Computed values

- tetragonal CaCu2P2 (I4/mmm): r2SCAN+SOC density of states within about 0.4 eV of the Fermi level 0.261 states/eV per atom
- tetragonal Al11Ti4Zn (P4mm): HSE06 density of states within about 0.4 eV of the Fermi level 0.268 states/eV per atom
- triclinic Mo3Se7TeTi (P1): PBEsol density of states within about 0.4 eV of the Fermi level 0.414 states/eV per atom
- Li2Mg4Ni2Ag (Cm): r²SCAN density of states within about 0.4 eV of the Fermi level 0.432 states/eV per atom, energy of mixing from Mg6Ni2Ag and Li6Ni2Ag in the P-3m1 structure -22.13 meV/atom
- hexagonal GaTiZn (P63/mmc), substitutional Cd impurity at the Zn site, doped with 16.7% cadmium: r²SCAN (remark: doubtful: the average over energy may be far from the value at the Fermi level itself, and can even change the other way) density of states within about 0.4 eV of the Fermi level 0.434 states/eV per atom
- PtPdCu6 (P4/mmm): HSE06 density of states within about 0.4 eV of the Fermi level 0.244 states/eV per atom
- tetragonal EuP2Ru2 (I4/mmm), substitutional Os impurity at the Ru site, 1 out of 10: HISS density of states within about 0.4 eV of the Fermi level 0.242 states/eV per atom, spin polarisation near the Fermi level 13.17 %, net spin moment of the cell 34.96 μB, largest spin moment on one atom 6.929 μB
- tetragonal MgOSc2Y (P4/mmm), neutral Mg on the Y site, simulation box of 30 atoms: LDA density of states within about 0.4 eV of the Fermi level 0.774 states/eV per atom
- tetragonal AlAu2SnSr (P4/nmm): PBEsol (remark: doubtful) density of states within about 0.4 eV of the Fermi level 0.410 states/eV per atom
- orthorhombic NiScTi (Pnma): r²SCAN density of states within about 0.4 eV of the Fermi level 0.725 states/eV per atom
- LaCu2Sb2S2O4 (I4/mmm): LDA density of states within about 0.4 eV of the Fermi level 0.359 states/eV per atom
- tetragonal C2La3N3Rh2 (I4/mmm), substitutional Si impurity at the C site, 1 out of 10: SOGGA density of states within about 0.4 eV of the Fermi level 0.297 states/eV per atom
- Magnéli phase O9Ti5: LDA density of states within about 0.4 eV of the Fermi level 0.576 states/eV per atom, spin polarisation near the Fermi level 10.02 %, largest spin moment on one atom 0.304 μB
- Ba2In5Al3 (P-4m2): WC density of states within about 0.4 eV of the Fermi level 0.313 states/eV per atom
- MnP-type PdSi (Pnma), substitutional Ni impurity at the Pd site, 1 out of 16: PBEsol density of states within about 0.4 eV of the Fermi level 0.277 states/eV per atom
- cubic Au7Pt (Fm-3m), neutral Au vacancy defect (next to 10 Au and 2 Pt), simulation box of 32 atoms: r²SCAN density of states within about 0.4 eV of the Fermi level 0.283 states/eV per atom
- Nb6CN5 (P-6m2), Sn substituting for Nb (site 1 of 3), 1 in 24: PBEsol density of states within about 0.4 eV of the Fermi level 0.324 states/eV per atom
- TaSn4Se10 (P-3m1), Te substituting for Se (site 2 of 5), 1 in 30: optB88-vdW (remark: doubtful) density of states within about 0.4 eV of the Fermi level 0.217 states/eV per atom
- rhombohedral Co3NiTi2 (R-3m), substitutional Ta impurity at the Ti site, 1 out of 8: r2SCAN+rVV10 (remark: doubtful: the cells may be in different spin or electronic states, so their differences needn't come from the stated change) density of states within about 0.4 eV of the Fermi level 0.974 states/eV per atom
- tetragonal GaMgPd2Sr (I-4m2): HSE06 density of states within about 0.4 eV of the Fermi level 0.391 states/eV per atom
- CoNi3Cu2Al6 (Amm2), neutral Cu vacancy (14-fold site), 24-atom cell: HSE06 density of states within about 0.4 eV of the Fermi level 0.284 states/eV per atom
- hexagonal LaNi6Si4 (P-6m2), neutral Ni vacancy defect (12-fold site), simulation box of 33 atoms: HISS density of states within about 0.4 eV of the Fermi level 0.404 states/eV per atom
- hexagonal AuC3V4 (P63/mmc), substitutional Ni impurity at the Au site, doped with 25% nickel: r²SCAN density of states within about 0.4 eV of the Fermi level 0.578 states/eV per atom
- hexagonal N3ZnZr4 (P63/mmc), neutral Zn vacancy defect, simulation box of 48 atoms: HSE06 density of states within about 0.4 eV of the Fermi level 0.361 states/eV per atom